Simulation summary

Q: What does HSE06 on r²SCAN geometries give for an H atom (of a hydroxyl; nearest O at 0.973 and 2.31 Å; its O has Ga at 2.10 Å (which has 5 O), In at 2.14 Å (5 O), In at 2.33 Å (6 O)) at interstitial H (charge -1; as a hydroxyl; nearest metals Ga at 2.6 Å, In at 2.7 Å, In at 2.8 Å, In at 3.0 Å and In at 3.4 Å) in a-InGaZnO (In:Ga:Zn = 3:2:1) (remark: such values missed their lab check, which had only other elements; a learned potential made the glass; it may ionize in a larger cell; metals trap two of the electrons, and in HSE06 such forms are almost never as stable as charge +1)?
A: The ²H NMR quadrupolar coupling parameter C_Q is 0.275 MHz and the electric field gradient asymmetry parameter is 0.03.

Task: estimate the PBEsol on HSE06 geometries result for a pair made of Sc on the Hf site and Si on the Hf site in hafnium zirconate (space group Pc) (polar orthorhombic phase, Hf and Zr in alternate (001) planes, charge 0, spin 1/2, about C1 symmetry, nucleus: Sc with 7 O at 2.04 to 2.80 Å, part of the defect, 2.8 Å from the atom with the most spin) (remark: a lower, rearranged state exists).
Answer: Voronoi atomic spin population ρ -0.001 electrons

Q: What does RPBE on rescaled r²SCAN geometries give for an additional He atom in a-Ta<sub>4</sub>N<sub>5</sub> (in one cell, at the most stable site, with nearby atoms N 2.44, N 2.44, N 2.47, N 2.49, N 2.51, N 2.51, Ta 2.59, Ta 2.71, Ta 2.76, Ta 3.08, Ta 3.18 Å away, without zero-point energy) (remark: not checked against measurements; a learned potential made the glass)?
A: The solution energy at the most stable site per atom, relative to He gas is 0.79 eV.

Task: estimate the DD-PBE0 on HSE06 geometries result for a pair made of F on the O site and Si on the Hf site in monoclinic hafnium dioxide (space group P2<sub>1</sub>/c) (charge 0, spin 1/2, on the O site with 3 Hf at a mean 2.08 Å, about C1 symmetry, nucleus: Hf with 7 O at 2.03 to 2.24 Å, 3.48 Å from the atom with the most spin) (remark: the isotropic part lacks core polarization).
Answer: isotropic component of the ¹⁷⁷Hf hyperfine tensor 9.30 MHz and axial part (A∥ − A<sub>iso</sub>)/2 of the ¹⁷⁷Hf hyperfine tensor 0.79 MHz